Simulation summary

Formula & Case & Method & Remark & ¹⁷O quadrupole coupling C_Q (eQV_zz/h) [MHz] \\
\hline
amorphous indium gallium oxide with an atomic In:Ga ratio of 2:1 & O atom (bonded to 4 In; 3.73 Å from the defect) at interstitial H (charge -1; as a hydroxyl; nearest metals In at 2.4 Å, In at 2.5 Å, In at 2.5 Å, In at 2.6 Å and Ga at 3.0 Å) & HSE06 on r²SCAN geometries & such values missed their lab check; a learned potential made the glass; metals trap two of the electrons, and in HSE06 such forms are almost never as stable as charge +1; includes a lasting rearrangement of the glass; the sign means little, as η is near 1 & -1.41 \\
amorphous In-Ga-Zn oxide (In:Ga:Zn = 5:1:6) & O atom (bonded to 3 In and 1 Zn at 1.96 to 2.25 Å), defect-free, quenched sample 6 & HSE06 on r²SCAN geometries & such values missed their lab check; a learned potential made the glass & -2.14 \\